First-principles data

formula & symmetry & system & method & remark & energy relative to the ferromagnetic start [meV per Mn atom] \\
\hline
BaMnO$_3$ & P6$_3$mc & NM calculation & GGA-PBE & doubtful: it includes the strain energy of another functional's geometry & 942.0 \\
antiperovskite Mn$_3$GaC & - & NM calculation & r²SCAN & doubtful: it includes the strain energy of another functional's geometry & 447.6 \\
MnC2O6 & P21/c & no spin & DFT-LDA & doubtful: it includes the strain energy of another functional's geometry & 1277 \\
LaMnSi & P4/nmm & ↑↓↑↓ spin stacking of (100) planes & DFT-LDA & doubtful: it includes the strain energy of another functional's geometry & 111.5 \\
BaMnF$_4$ & Cmc2$_1$ & NM calculation & r²SCAN & - & 3495 \\
MnSbO$_3$ & C2/c & ↑↓↑↓ spin stacking of (100) planes & r²SCAN & doubtful: it includes the strain energy of another functional's geometry & 82.68 \\
InMnO$_3$ & P6$_3$/mmc & NM calculation & r²SCAN & doubtful: it includes the strain energy of another functional's geometry & 2264 \\
wurtzite MnO & - & NM calculation & LAK & doubtful: it includes the strain energy of another functional's geometry & 2662 \\
L12 MnZn$_3$ & - & ↑↓↑↓ spin stacking of (110) planes & RPBE & doubtful: it includes the strain energy of another functional's geometry & -47.38 \\
half-Heusler MnPdSb & - & NM calculation & SCAN & doubtful: it includes the strain energy of another functional's geometry & 3145 \\
MnPBr & Pca21 & spins alternating (001) planes & r²SCAN & doubtful: it includes the strain energy of another functional's geometry & -45.06 \\